First-principles data

r2SCAN+U run on Y3MnO6 [Cmc21], at 600 K finished: lattice thermal conductivity (a) = 2.0 W/(m K), lattice thermal conductivity (b) = 1.8 W/(m K), lattice thermal conductivity (c) = 2.6 W/(m K)
r2SCAN+SOC run on thulium oxysulfide [P-3m1], electrons finished: Seebeck coefficient at 900 K (doping 1e+18 per cm³) = -662 μV/K, Seebeck coefficient at 900 K (doping 1e+19 per cm³) = -465 μV/K, Seebeck coefficient at 900 K (doping 1e+20 per cm³) = -272 μV/K, Seebeck coefficient at 900 K (doping 1e+21 per cm³) = -114 μV/K